Calculated properties

[r2SCAN meta-GGA] Rh3Sn4 [P-1]: cell volume per atom = 20.0 Å^3/atom
[rMS-RPBEl] CaAu6Ge2 [P4/mmm], Pd_Au (12-fold site), 1 in 24 (remark: doubtful: it includes the strain energy of another functional's geometry): substitution energy = -0.13 eV
[DFT-LDA] Sr2Pt3GaSi4 [C222], Ge_Si (site 1 of 3), 1 in 12 (remark: doubtful: it includes the strain energy of another functional's geometry): substitution energy = 0.37 eV
[rev-vdW-DF2] WMoSTe3 [Pm]: cell volume per atom = 23.9 Å^3/atom
[rVV10] nickel selenide (NiSe) [P-3m1], 2D slab, 1 layer: vacuum work function = 4.87 eV
[GGA-PBEsol] Cu2STe [I-42d], S_Te^0, 32-atom cell: density of states N(E) averaged over approximately EF ± 0.4 eV = 0.706 states/eV per atom
[r2SCAN meta-GGA] TaRu5Al4 [P4/mmm]: density of states N(E) averaged over approximately EF ± 0.4 eV = 0.509 states/eV per atom
[r2SCAN meta-GGA] Pt5PdCo2Ni4 [Imm2] (remark: doubtful: the run may have ended in a false, metastable or unconverged electronic or spin state): mean separation ⟨d⟩ between cobalt and its 12 closest neighbors = 2.651 Å
[r²SCAN+D3(BJ)] Sr2CaI6 [C2/m], sheet, 1 layer: calculated minimum direct energy gap = 4.673 eV
[HSE06 hybrid DFT] titanium dioxide (TiO2) [P63/mmc] (remark: doubtful): harmonic mean of the directional hole effective masses = 1.413 m_0 [observed: TiO2 (anatase, I41/amd): hole mass 0.8 m_e]
[r2SCAN meta-GGA] magnesium tungstate (MgWO4) [I41/a]: electron effective mass = 1.37 m_0
[PET-OMat-S (machine-learned potential)] BaYAgS2Se [Cmcm], Sb_Se, 1 in 6: substitution energy = 2.67 eV
[HSE06 hybrid DFT] CrGa2Sb2 [Ibam]: calculated VBM–CBM gap = 0.00 eV
[r²SCAN+D3(BJ)] BaP2O4H4 [Ccce], V_H^0, 44-atom cell, from the pure elements: defect formation enthalpy ΔHf = 1.52 eV
[vdW-DF-cx] CuInSn [P42/mmc], (101) facet, 3.6 Å film: vacuum work function = 4.03 eV
[r2SCAN meta-GGA] CaCuPtO4 [Imma], F substituting for O (4-fold site), 1 in 16: unit-cell parameter a = 5.740 Å, unit-cell edge length b = 6.100 Å, c-axis lattice parameter = 9.984 Å, mean distance between the dopant and its 4 nearest neighbours = 2.494 Å, change in average atomic volume = -2.412 %